Sr4Nb2O9 (P1) was studied in r2SCAN, where its electron effective mass equals 2.50 m₀. Bi2O3 (P-3m1, #164) was studied in r2SCAN, where its electron effective mass equals 0.31 m₀. Cu2GeSe4Zn (I-4, #82) was studied in r2SCAN, where its electron effective mass equals 0.08 m₀. Within r2SCAN+U+rVV10, Cl5W (C2/m, #12) is found to have an electron effective mass of 6.70 m₀. Br3FU (C2/m, #12) was studied in r2SCAN+rVV10, where its electron effective mass equals 12.00 m₀. Within r2SCAN+U, Cl7In3U (Cm, #8) is found to have an electron effective mass of 6.20 m₀. KNi2(SeO4)2(OH)·H2O (Cm, #8) was studied in r2SCAN+U, where its electron effective mass equals 0.61 m₀. Within r2SCAN, BaCN2 (Pnma, #62) is found to have an electron effective mass of 0.70 m₀. Within r2SCAN, O5Sr2Zn3 (Immm, #71) is found to have an electron effective mass of 0.34 m₀. NaCdAuTe2 (Pccm) was studied in r2SCAN+rVV10, where its electron effective mass equals 0.31 m₀. Ca2MnCl6 (Pnnm) was studied in r2SCAN+U+rVV10, where its electron effective mass equals 3.40 m₀. Mo2O8RbSm (Pbcn, #60) was studied in r2SCAN, where its electron effective mass equals 3.30 m₀. C15H14N4O5 (P-1, #2) was studied in r2SCAN+rVV10, where its electron effective mass equals 7.30 m₀. Cl4HgPbTl2 (C2/m, #12) was studied in r2SCAN+rVV10, where its electron effective mass equals 0.39 m₀. C8H20F6N4O6PRh2 (P-1, #2) was studied in r2SCAN+rVV10, where its electron effective mass equals 34.00 m₀. Within r2SCAN, ordered Cs0.4Na0.6H (C2/m, #12) is found to have an electron effective mass of 0.58 m₀.